Computed values

formula; case; method; remark; solution energy plus diffusion barrier per atom, from He gas [eV]; activation barrier for diffusion [eV]
an extra He atom in amorphous TiN; mean over cells, without zero-point energy; r²SCAN; "not checked against measurements; for H in metallic glasses such barriers are mostly above the measured ones; a learned potential made the glass"; 3.05; 2.16